orthorhombic AgNiCu2Al4 in Pmmm, +4.5% biaxial strain in the (001) plane / DFT (PBE) / volume 14 Å³/atom
monoclinic NiVSbO6 in Cc / SevenNet-l3i5 (machine-learned potential) (remark: not the ground state) / volume 15 Å³/atom